{"formula": "Ga₃AsSb₂", "sg": "P3m1, #156", "case": "biaxially strained by +2% in the (0001) plane", "xc": "DFT-r2SCAN", "strain energy [meV atom⁻¹]": 8.266, "average in-plane normal stress (+ tensile, − compressive) [GPa]": 2.442}
{"formula": "VTaO₅", "sg": "Pnma, #62", "case": "biaxially strained by -2.4% in the (001) plane", "xc": "DFT-PBEsol", "strain energy [meV atom⁻¹]": 10.15, "average in-plane normal stress (+ tensile, − compressive) [GPa]": -3.926}